{"compound": "NaInW2O8", "space_group": "I-4, no. 82", "method": "DFT (PBEsol)", "remark": "doubtful: it includes the strain energy of another functional's geometry", "ΔHf [eV/atom]": -2.0}
{"compound": "SnSb2Te4", "space_group": "R-3m", "method": "HSEsol", "calculated smallest valence-to-conduction band gap at the same k-point [eV]": 0.249}